First-principles data

Formula & Symmetry & Method & Single-crystal elastic constant C44 [GPa] & Voigt-Reuss-Hill Poisson ratio ν$_{VRH}$ & Polycrystalline longitudinal elastic wave velocity v$_l$ [km s⁻¹] & Transverse wave speed c$_T$ in a polycrystalline solid [km s⁻¹] & Debye temperature from elastic constants [K] \\
\hline
CuZnO2 & P3m1 & SevenNet-l3i5 (machine-learned potential) & 16.11 & 0.435 & 4.836 & 1.642 & 242.4 \\
RhNi6Ag & P4/mmm & PET-OMat-S (machine-learned potential) & 106.7 & 0.312 & 5.457 & 2.851 & 413.7 \\
MnAu$_9$Pt$_2$ & P4/mmm, No. 123 & PET-OMat-S (machine-learned potential) & 32.69 & 0.429 & 3.146 & 1.108 & 145.1 \\
La$_2$TaPt$_4$Si$_3$ & P$\bar{4}$m2, No. 115 & PET-OMat-S (machine-learned potential) & 61.55 & 0.356 & 4.192 & 1.981 & 247.9 \\